DFT results

We ran PET-MAD-S 1.6+D3(BJ) (machine-learned potential) on Ba2AuP (Fm-3m) (remark: without LO-TO splitting) and found that its highest optical phonon frequency at Γ is 150 cm⁻¹.
We ran PET-OMAD-S (machine-learned potential) on BaMgAu2Zn (I-4m2) (remark: without LO-TO splitting) and found that its highest optical phonon frequency at Γ is 238 cm⁻¹.
We ran EAM (force field) on Mg6Pt2Ag (P-3m1) (remark: without LO-TO splitting) and found that its highest optical phonon frequency at Γ is 337 cm⁻¹.
When La6NSe3S2 (C2/m) is calculated with PET-OMAD-S (machine-learned potential) (remark: without LO-TO splitting), the highest optical phonon frequency at Γ is 246 cm⁻¹.
We ran DFT-PBEsol on ordered YGa0.2Al0.8 (P4/mmm) (remark: without LO-TO splitting) and found that its highest optical phonon frequency at Γ is 238 cm⁻¹.
When FePt4Pd4 (I4/mmm) is calculated with EAM (force field) (remark: without LO-TO splitting), the highest optical phonon frequency at Γ is 200 cm⁻¹.
When ZrAuCu (I4mm) is calculated with MACE-MPA-0 (machine-learned potential) (remark: without LO-TO splitting), the highest optical phonon frequency at Γ is 185 cm⁻¹.
We ran PET-OMat-S (machine-learned potential) on Hf3AuGa3 (C2/m) (remark: without LO-TO splitting) and found that its highest optical phonon frequency at Γ is 246 cm⁻¹.